DFT results

Compound & System & Method & Remark & ΔE‡_elec(gas) contribution to ΔG‡ (25 °C) [kJ/mol] & Implicit solvation contribution to the free energy barrier at 25 °C [kJ/mol] & Zero-point energy contribution to the Gibbs free energy of activation at 25 °C [kJ/mol] & Thermal enthalpy part of the Gibbs energy barrier at 25 °C [kJ/mol] & Entropy correction (-TΔS) to the Gibbs activation energy at 25 °C [kJ/mol] \\
\hline
the aqueous cleavage of the Si-O bond of Si(OH)3-OSiH3 (a cluster model of SiO2) by HF2⁻ with NH4⁺ & 3 further explicit waters, etchant at 1 mol/L, its parts already together, associative path & ωB97M-V/SMD//B3LYP-D4 & this method missed its lab check & -23.9 & 2.9 & 14.1 & -3.7 & 60.5 \\